Q: What does hybrid DFT (HSE06) give for the Ca_Ga–H_i center in beta-gallium(III) oxide (C2/m, #12) (most stable configuration of each charge state) (remark: the supercell may bias an open shell's anisotropy; it may have changed its form; not checked against measurements)?
A: The transition level above the valence band top at -2% biaxial strain in the (001) plane (+1/0) is 0.503 eV.